Simulation summary

Formula; System; Method; Remark; Bader charge on the boron solute [e]; GB expansion along the plane normal, referenced to the clean GB [Å]
interstitial B at the Σ9 (221)[1-10] symmetric tilt grain boundary in fluorite CoSi2; segregant areal density 0.79 nm^-2; r2SCAN meta-GGA; the solute's site lies off the boundary plane; -1.96; 0.03